1. VN in #109, valence-band holes: r2SCAN with spin–orbit coupling (remark: The undoped crystal's own electrons and holes change the coefficient by 10 μV/K or more up to 10¹⁹ per cm³ at 300 K, up to 10²⁰ at 600 K and up to 10²⁰ at 900 K, and the second set's often at heavier doping and lower temperature too. Those values hang on the gap, and on giving electrons and holes the same relaxation time. r2SCAN usually makes a gap too narrow. HSE06 gives these bands a gap of 0.34 eV) thermopower at 900 K for a doping level of 1e+18 cm⁻³ 35 μV K⁻¹, thermopower at 900 K for a doping level of 1e+19 cm⁻³ 40 μV K⁻¹, thermopower at 900 K for a doping level of 1e+20 cm⁻³ 87 μV K⁻¹, thermopower at 900 K for a doping level of 1e+21 cm⁻³ 105 μV K⁻¹